{"compound": "Ba2 O6 Ru1 Sn1", "space_group": "Fm-3m, No. 225", "method": "HSE06 hybrid DFT", "calculated minimum direct energy gap [eV]": 1.09}
{"compound": "Ca2 K1 N4 Re1", "space_group": "Pmn21, No. 31", "method": "HSE06 hybrid DFT", "calculated minimum direct energy gap [eV]": 4.11, "calculated electronic band gap E_g with SOC included [eV]": 3.96, "calculated SOC-corrected minimum direct gap [eV]": 4.09}
{"compound": "Cu2Cr3NbS8", "space_group": "Pmna", "method": "HSE06 hybrid DFT", "calculated minimum direct energy gap [eV]": 0.41}
{"compound": "Cu1 K5 O2 Se1", "space_group": "P4/mmm, No. 123", "method": "HSE06 hybrid DFT", "calculated minimum direct energy gap [eV]": 2.68, "calculated electronic band gap E_g with SOC included [eV]": 2.60}
{"compound": "Ca1 Cs2 Sb2 Sr1", "space_group": "P-4m2, No. 115", "method": "HSE06 hybrid DFT", "calculated minimum direct energy gap [eV]": 2.27, "calculated electronic band gap E_g with SOC included [eV]": 2.09, "calculated SOC-corrected minimum direct gap [eV]": 2.13}
{"compound": "Be1 Br4 Cd1", "space_group": "P-42c, No. 112", "method": "HSE06 hybrid DFT", "calculated minimum direct energy gap [eV]": 4.36, "calculated electronic band gap E_g with SOC included [eV]": 4.29}
{"compound": "C9H14N2O2", "space_group": "P21, No. 4", "method": "HSE06 hybrid DFT", "calculated minimum direct energy gap [eV]": 5.99, "calculated electronic band gap E_g with SOC included [eV]": 5.94}
{"compound": "PbYIO6", "space_group": "P-31c", "method": "HSE06 hybrid DFT", "calculated minimum direct energy gap [eV]": 3.30, "calculated electronic band gap E_g with SOC included [eV]": 3.19, "calculated SOC-corrected minimum direct gap [eV]": 3.19}